Simulation summary

* orthorhombic TiNiSi, +3% biaxial strain in the (001) plane, other dimensions held: PBEsol DOS within ~0.4 eV of E_F 0.602 states/eV per atom, strain energy per atom 27.45 meV atom⁻¹, average in-plane stress (tensile positive) 10.98 GPa